EAM (force field) gives monoclinic FeCoNi4 [P21/m] an average volume per atom of 11.1 Å^3/atom.